Computed values

* TiMnRhGe (#216), +1.6% biaxial strain in the (001) plane, other dimensions held: r²SCAN E(ε) − E(0) 10.45 meV per atom, average in-plane stress (tensile positive) 7.682 GPa
* wurtzite CdTe (#186), +3% shear strain between [11-20] and [1-100]: r²SCAN E(ε) − E(0) 1.297 meV per atom, tangential stress 0.400 GPa
* Mg₂SiO₄ (#36), -1.2% biaxial strain in the (001) plane: rigid-ion Morse (force field) E(ε) − E(0) 2.837 meV per atom, average in-plane stress (tensile positive) -4.216 GPa
* MgHg2ZnSe4 (R3m), +2.4% uniaxial strain along [0001], other dimensions held: r²SCAN E(ε) − E(0) 4.238 meV per atom, applied uniaxial stress (σ > 0 for tension) 2.079 GPa
* TiPtSi (#216), +3% biaxial strain in the (110) plane: PBEsol E(ε) − E(0) 26.00 meV per atom, average in-plane stress (tensile positive) 8.188 GPa
* ZnSe, +3.38% shear strain between [110] and [001]: PET-OMat-S (machine-learned potential) E(ε) − E(0) 3.248 meV per atom, tangential stress 1.289 GPa
* Mg₂Si (#225), -1% uniaxial strain along [111]: PBEsol E(ε) − E(0) 0.745 meV per atom, applied uniaxial stress (σ > 0 for tension) -1.122 GPa
* Ca₂HgF₆ (#71), +2.4% biaxial strain in the (001) plane, other dimensions held: r²SCAN E(ε) − E(0) 9.720 meV per atom, average in-plane stress (tensile positive) 4.452 GPa
* YAlN₂ (#156), +3% uniaxial strain along [1-100], other dimensions held: LDA E(ε) − E(0) 7.698 meV per atom, applied uniaxial stress (σ > 0 for tension) 5.775 GPa
* Ba₂Zn₂AsSbF₂ (#99), -1.5% uniaxial strain along [100], other dimensions held: GAM E(ε) − E(0) 1.676 meV per atom, applied uniaxial stress (σ > 0 for tension) -1.339 GPa
* BaAu2GaGe (I-4m2), -2.25% biaxial strain in the (110) plane: SevenNet-0 (machine-learned potential) E(ε) − E(0) 4.565 meV per atom, average in-plane stress (tensile positive) -1.357 GPa
* 1T-SnSe₂, +4.5% uniaxial strain along [11-20]: r2SCAN+D3(BJ) E(ε) − E(0) 14.46 meV per atom, applied uniaxial stress (σ > 0 for tension) 3.730 GPa